Simulation summary

## Si0.5Ge0.5(100) (2×1) reconstruction with one H on each atom of the dimers, etch step (*Ge)(*GeH)(*Si)SiH + HF(g) → (*Ge)(*GeH)(*Si)SiF + H2(g) (HF replacing H), site with one Si atom initially bonded to one H (1.49 Å), one Si (2.36 Å) and two Ge (2.40, 2.45 Å), 1.22 nm² surface cell
ωB97M-V//r2SCAN+rVV10 results
remark: r2SCAN+rVV10 missed its lab check on barriers; one random arrangement of the alloy
activation barrier (from the adsorbed state): 1.49 eV
transition-state energy (relative to the separated reactants): 1.28 eV
reverse barrier (from the adsorbed products): 2.30 eV
overall barrier (largest rise from any state to a later one, desorption included): 1.49 eV

## aqueous Si–F bond cleavage in Si(OH)3-F by H2O with the assistance of HF, with 3 extra explicit water molecules and 1 M etchant, via an associative route
ωB97M-V/SMD//B3LYP-D4 results
remark: this method missed its lab check; the change with temperature is unreliable
Gibbs energy barrier at 80 °C (largest rise from the reactants or any minimum reached first): 87.2 kJ/mol
log10 of the Eyring rate per bond in s⁻¹ (80 °C, 1 mol/L of etchant): 0.0